Calculations on gaseous PbBr2 (name: lead dibromide) with ωB97M-V//ωB97X-D3(BJ) yield a Pb 6p contribution to the orbital occupied by the extra electron at the optimized anion geometry of 87 %, a Br 4p contribution to the orbital occupied by the extra electron at the optimized anion geometry of 10 % and a r.m.s. radius of the attached electron's orbital in the geometry-optimised anion of 2.1 Å.
With ωB97M-V//ωB97X-D3(BJ), we obtain for gaseous Pb(OH) (name: hydroxolead) a Pb 6p contribution to the orbital occupied by the extra electron at the optimized anion geometry of 93 %, an O 2p contribution to the orbital occupied by the extra electron at the optimized anion geometry of 6 % and a r.m.s. radius of the attached electron's orbital in the geometry-optimised anion of 2.3 Å.